Computed values

crystal & space group & system & functional & mean separation of the defect's carbon atom from 3 neighbouring boron atoms [Å] \\
\hline
BN (boron nitride) & F-43m & carbon-magnesium pair (CN–MgB), charge 0, C3v symmetry & RPBE at r2SCAN's lattice & 1.545 \\